Computed values

r2SCAN meta-GGA run on monoclinic Sc2V3O8(100) surface in C2/m, film 14.9 angstroms in thickness finished: magnetization M = 0.4 μB/atom
MVS run on TiW in I4/mmm finished: N(E) within ~0.4 eV of EF = 1.241 states/eV per atom